Simulation summary

formula; symmetry; functional; remark; mixing energy relative to NbIr and VIr in the P4/mmm structure [meV/atom]
Nb3VIr4; I4/mmm; BEEF-vdW; doubtful: it includes the strain energy of another functional's geometry; 21.47